DFT results

Compound  Symmetry  Method  Result
Gd3Mg3CuGa2  P-62m, no. 189  r²SCAN  nearest neighbours (Mg–Cu) 2.80 Å; nearest neighbours (Mg–Ga) 2.84 Å; nearest neighbours (Gd–Cu) 3.03 Å
Ba5SrMg6  Immm  r²SCAN  nearest neighbours (Sr–Mg) 3.68 Å; nearest neighbours (Ba–Mg) 3.73 Å
Co9Te16  P2/m, no. 10  r²SCAN  nearest neighbours (Co–Te) 2.53 Å
Cu7Zn4Ge  P-1, no. 2  r²SCAN  nearest neighbours (Cu–Zn) 2.53 Å; nearest neighbours (Cu–Cu) 2.55 Å; nearest neighbours (Cu–Ge) 2.56 Å
PrAu3Al7  R-3c  r²SCAN  nearest neighbours (Au–Al) 2.59 Å; nearest neighbours (Pr–Au) 3.27 Å
CaIr2Al3  Cmcm  r²SCAN  nearest neighbours (Ir–Al) 2.47 Å; nearest neighbours (Ca–Al) 3.15 Å
Ca6MgZn2  Immm, no. 71  r²SCAN  nearest neighbours (Zn–Zn) 2.54 Å; nearest neighbours (Ca–Zn) 3.09 Å; nearest neighbours (Ca–Mg) 3.44 Å
CsNaMg2Bi2  P4mm, no. 99  r2SCAN+rVV10  nearest neighbours (Mg–Bi) 2.93 Å; nearest neighbours (Na–Mg) 3.44 Å; nearest neighbours (Cs–Bi) 3.85 Å
manganese tetrafluoride (MnF4)  I4_1md, no. 109  r2SCAN+U  nearest neighbours (Mn–F) 1.71 Å
Mg4Ag5  P6_3/mcm, no. 193  r²SCAN  nearest neighbours (Mg–Ag) 2.69 Å; nearest neighbours (Ag–Ag) 2.85 Å; nearest neighbours (Mg–Mg) 2.85 Å
Ti2NbIn  P4/mmm, no. 123  r²SCAN  nearest neighbours (Ti–Nb) 2.80 Å; nearest neighbours (Ti–In) 2.96 Å
TaVFe4  F-43m  r²SCAN  nearest neighbours (Fe–Fe) 2.39 Å; nearest neighbours (Ta–Fe) 2.80 Å; nearest neighbours (V–Fe) 2.80 Å
K2CaMgBr6  P2_1/c, no. 14  r2SCAN+rVV10  nearest neighbours (Mg–Br) 2.66 Å; nearest neighbours (Ca–Br) 2.86 Å; nearest neighbours (K–Br) 3.25 Å
La8Ir2Pt3  C2/m, no. 12  r²SCAN  nearest neighbours (La–Ir) 2.82 Å; nearest neighbours (La–Pt) 2.91 Å
TaNbPd6  Pmm2, no. 25  r²SCAN  nearest neighbours (Pd–Pd) 2.74 Å; nearest neighbours (Ta–Pd) 2.74 Å; nearest neighbours (Nb–Pd) 2.75 Å
AgSb(SO4)2  R-3, no. 148  r²SCAN  nearest neighbours (S–O) 1.45 Å; nearest neighbours (Sb–O) 2.31 Å; nearest neighbours (Ag–O) 2.83 Å
C6H13Cl2NO  P-1, no. 2  r2SCAN+rVV10  nearest neighbours (H–N) 1.06 Å; nearest neighbours (C–H) 1.09 Å; nearest neighbours (C–O) 1.42 Å; nearest neighbours (C–Cl) 1.81 Å; nearest neighbours (H–Cl) 1.97 Å
Ag3MnI2F6  C2/m  r2SCAN+U  nearest neighbours (Mn–F) 1.82 Å; nearest neighbours (Ag–F) 2.56 Å; nearest neighbours (Ag–I) 2.70 Å
NiAu6Zn2  C2/m, no. 12  r²SCAN  nearest neighbours (Au–Zn) 2.64 Å; nearest neighbours (Ni–Au) 2.64 Å; nearest neighbours (Au–Au) 2.79 Å
FeAgZn4  P4/mmm, no. 123  r²SCAN  nearest neighbours (Fe–Zn) 2.62 Å; nearest neighbours (Zn–Zn) 2.68 Å; nearest neighbours (Ag–Ag) 2.73 Å
Ta2Fe3Al  P6_3/mmc, no. 194  r²SCAN  nearest neighbours (Fe–Fe) 2.35 Å; nearest neighbours (Fe–Al) 2.48 Å; nearest neighbours (Ta–Al) 2.85 Å
La2MgIr5B2  P4/mbm  r²SCAN  nearest neighbours (Ir–B) 2.23 Å; nearest neighbours (La–B) 2.85 Å; nearest neighbours (Mg–Ir) 2.89 Å
Ba2CrSnO6  I4/mmm, no. 139  r2SCAN+U  nearest neighbours (Cr–O) 1.92 Å; nearest neighbours (Sn–O) 2.05 Å; nearest neighbours (Ba–O) 2.83 Å
CrPaGe2O8  I-4m2, no. 119  r2SCAN+U  nearest neighbours (Ge–O) 1.73 Å; nearest neighbours (Cr–O) 2.10 Å; nearest neighbours (Pa–O) 2.16 Å